Mg2Cd2KAs3 (R-3m, No. 166) was studied in MACE-MPA-0 (machine-learned potential), where its formation energy equals -0.43 eV atom⁻¹.
LiH4PCO3 (P21/c) (-2.4% uniaxial strain along [010]) was studied in r2SCAN+D3(BJ), where its longest H bond length in the first coordination shell equals 1.090 Å and its average Poisson strain equals 0.768 %.
Within MS-B86bl, CrScO4 (Cmcm, No. 63) is found to have a net magnetic moment μ of 0.17 μB per atom.
Within r²SCAN, FeMg2H6 (Fm-3m, No. 225) (+4.5% shear strain between [110] and [001]) is found to have an E_strained − E_unstrained of 2.903 meV/atom and a τ of 2.899 GPa.
Rh2TiSc (P4/mmm, No. 123) was studied in RPA@r2SCAN (remark: doubtful: it includes the strain energy of another functional's geometry), where its formation energy equals -0.86 eV atom⁻¹.
YSi2 (P6/mmm, No. 191) (+3.38% shear strain between [1-100] and [11-20]) was studied in AM05, where its electronic DOS in a window of about ±0.2 eV centered on the Fermi energy equals 0.574 states/eV per atom and its mean Fermi velocity ⟨vF⟩ equals 6.824 10⁵ m/s.
Within PET-MAD-S 1.6 (machine-learned potential), SbGa3S4Te2 (Cm) is found to have a lowest ω_opt(Γ) (< 0 if imaginary) of -50.72 cm⁻¹.
Sr2Ni6Sn (C2/m) was studied in r²SCAN, where its cell parameter a equals 9.549 Å, its b equals 5.557 Å, its c-axis length equals 5.879 Å, its density equals 7.110 g cm⁻³, its average distance from each atom to its closest neighbor equals 2.521 Å and its ∠(a, c) of the conventional cell equals 104.7 deg.
Within PBEsol, CsKHgPb (Ama2) is found to have a me* of 0.63 m_0.
PbTaBa2O6 (P4/mmm, No. 123) was studied in LAK (remark: doubtful: it includes the strain energy of another functional's geometry), where its formation energy equals -2.70 eV atom⁻¹.
Within r²SCAN, ZrHf5Se8 (P1, No. 1) is found to have a calculated band-gap energy of 0.00 eV.
FePb2C6N6 (P-3) was studied in mBEEF, where its calculated band-gap energy equals 3.92 eV.
CoPt4 (I4/mmm) (-1.6% biaxial strain in the (001) plane) was studied in PBEsol (remark: doubtful), where its magnetocrystalline anisotropy energy (positive for an easy axis) equals 0.438 meV/atom, its E_MCA/V (easy axis positive) equals 5.015 MJ/m³ and its E_strained − E_unstrained equals 8.746 meV/atom.
Within MS2, Mo2TaSi2C5 (P3m1, No. 156) is found to have an electronic DOS in a window of about ±0.2 eV centered on the Fermi energy of 0.548 states/eV per atom.
Within r²SCAN, AlGa2B2As5 (Imm2, No. 44) is found to have a me* of 0.35 m_0.
Rh2Mg2Sn (P-3m1) was studied in rev-vdW-DF2, where its formation energy equals -0.43 eV atom⁻¹.